Task: estimate the r²SCAN result for a Mg–B defect pair (Mg_Ga–B_Ga) in GaN (charge 0, C1 symmetry, local vibrational mode: the highest of 9, mainly a stretch of N-B).
Answer: isotope shift of the harmonic wavenumber (¹⁰B in place of ¹¹B at the defect's B) 32.0 cm-1 and isotope shift of the harmonic wavenumber (¹⁵N in place of ¹⁴N at an N 1.49 Å from the defect's B) -9.4 cm-1